First-principles data

HSE06 hybrid DFT predicts that F_O in amorphous In-Ga-Zn-O (In:Ga:Zn = 1:3:6) (original O-site coordination: 1 Ga + 3 Zn at 1.93, 1.96, 1.99 and 2.05 Å, respectively) (remark: a learned potential made the glass; not checked against measurements; one site in one model) has an energy change on filling the oxygen vacancy from ½F2 (charge 0 before and +1 after, Fermi level at the conduction band edge, negative if favourable) of -4.37 eV and an energy change on filling the oxygen vacancy from ½F2 (charge +2 before and +1 after, Fermi level at the conduction band edge, negative if favourable) of -4.16 eV.
r2SCAN meta-GGA predicts that a substitutional nitrogen impurity (N_O) in an amorphous oxide of In and Ga in the atomic ratio 1:5 (O site, d(Ga–O) = 1.82, 1.85 Å and d(In–O) = 2.13 Å in the defect-free cell) (remark: a learned potential made the glass; not checked against measurements, and a related check on crystals missed; one site in one model) has an energy change on filling the oxygen vacancy from ½N2 (charge 0 before and -1 after, Fermi level at the conduction band edge, negative if favourable) of -0.30 eV and an energy change on filling the oxygen vacancy from ½N2 (charge +2 before and -1 after, Fermi level at the conduction band edge, negative if favourable) of -1.79 eV.
HSE06 (relaxed in HSE06) predicts that F_O in a-InGaZnO4 (cooling rate 3 K/ps) (O site, originally CN = 3 with r(O–Ga) = 1.89, 1.89, 1.92 Å) (remark: a learned potential made the glass; not checked against measurements; one site in one model; includes a lasting rearrangement of the glass) has an energy change on filling the oxygen vacancy from ½F2 (charge 0 before and +1 after, Fermi level at the conduction band edge, negative if favourable) of -4.64 eV and an energy change on filling the oxygen vacancy from ½F2 (charge +2 before and +1 after, Fermi level at the conduction band edge, negative if favourable) of -3.15 eV.
DD-PBE0 gives Cl_O in amorphous In-Ga-Zn-O (In:Ga:Zn = 1:4:1) (O site, d(Ga–O) = 1.83, 1.87 Å and d(In–O) = 2.25 Å in the defect-free cell) (remark: a learned potential made the glass; not checked against measurements; one site in one model) an energy change on filling the oxygen vacancy from ½Cl2 (charge 0 before and +1 after, Fermi level at the conduction band edge, negative if favourable) of -1.56 eV and an energy change on filling the oxygen vacancy from ½Cl2 (charge +2 before and +1 after, Fermi level at the conduction band edge, negative if favourable) of -3.36 eV.
DD-PBE0 predicts that a substitutional fluorine impurity (F_O) in an amorphous oxide of In and Zn in the atomic ratio 2:1 (at the oxygen position bound to indium at 2.09, 2.22 and 2.25 Å and to zinc at 2.47 Å before defect formation) (remark: a learned potential made the glass; not checked against measurements; one site in one model; includes a lasting rearrangement of the glass) has an energy change on filling the oxygen vacancy from ½F2 (charge 0 before and +1 after, Fermi level at the conduction band edge, negative if favourable) of -4.13 eV and an energy change on filling the oxygen vacancy from ½F2 (charge +2 before and +1 after, Fermi level at the conduction band edge, negative if favourable) of -3.19 eV.
r2SCAN meta-GGA gives a substitutional fluorine impurity (F_O) in an amorphous oxide of Ga and Zn in the atomic ratio 1:5 (O site originally coordinated by four Zn atoms at 1.90, 1.95, 1.99 and 2.06 Å) (remark: a learned potential made the glass; not checked against measurements; one site in one model) an energy change on filling the oxygen vacancy from ½F2 (charge 0 before and +1 after, Fermi level at the conduction band edge, negative if favourable) of -4.41 eV and an energy change on filling the oxygen vacancy from ½F2 (charge +2 before and +1 after, Fermi level at the conduction band edge, negative if favourable) of -4.46 eV.
DD-PBE0 gives F_O in amorphous In-Ga-Zn-O (In:Ga:Zn = 1:1:2) (4-fold O site, pre-defect distances 1.97/2.07 Å to Zn and 2.13/2.29 Å to In) (remark: a learned potential made the glass; not checked against measurements; one site in one model) an energy change on filling the oxygen vacancy from ½F2 (charge 0 before and +1 after, Fermi level at the conduction band edge, negative if favourable) of -4.00 eV and an energy change on filling the oxygen vacancy from ½F2 (charge +2 before and +1 after, Fermi level at the conduction band edge, negative if favourable) of -5.72 eV.
r2SCAN meta-GGA gives a substitutional nitrogen impurity (N_O) in an amorphous oxide of In and Ga in the atomic ratio 1:1 (O site, originally CN = 3 with r(O–Ga) = 1.85, 1.88, 2.04 Å) (remark: a learned potential made the glass; not checked against measurements, and a related check on crystals missed; one site in one model) an energy change on filling the oxygen vacancy from ½N2 (charge 0 before and -1 after, Fermi level at the conduction band edge, negative if favourable) of -0.23 eV and an energy change on filling the oxygen vacancy from ½N2 (charge +2 before and -1 after, Fermi level at the conduction band edge, negative if favourable) of 0.44 eV.